When V_In + 2 H near the a-HfO2/a-In3GaZn2O8 interface (3.2 Å into the a-In3GaZn2O8 from interface 1) is calculated with r2SCAN (remark: one site in one model; not checked against measurements), the interstitial-H binding energy (positive if bound) relative to 2 separate H_i 6.3 Å into amorphous In3GaZn2O8, Fermi energy at the a-In3GaZn2O8 gap center is 1.95 eV and the energy gained by binding 2 separate interstitial H atoms from 6.3 Å into a-In3GaZn2O8 (positive if bound), EF at the bottom of the a-In3GaZn2O8 conduction band is 2.32 eV.